Simulation summary

Task: estimate the TM result for a neutral O interstitial defect (Oᵢ) in ordered Ge₁.₅Si₃.₅C (P3m1) (periodic cell with 36 atoms) (remark: doubtful: the cells may differ in a second way, such as a distortion that only some of them made, so their differences needn't come from the stated change).
Answer: density of states within about 0.4 eV of the Fermi energy 0.104 states/eV per atom

Q: What does rVV10 give for a 2D sheet of SnZrS₂Te₂ (Pm) (1L) (remark: doubtful)?
A: The WF is 5.6 eV.